the gas-phase reaction HfCl4 + Si(NH2)3 → HfCl3 + SiCl(NH2)3, second reactant: a molecular model of a K centre, which is a threefold Si with an unpaired electron; surface modeled: silicon nitride / ωB97X-D3(BJ) / Hirshfeld charge on the Hf in the first product: 0.57 e / Si-Cl distance (new bond in the second product): 2.07 Å / Si-Cl Mayer bond order (new bond in the second product): 1.10 / Hirshfeld charge on the Si in the second product: 0.44 e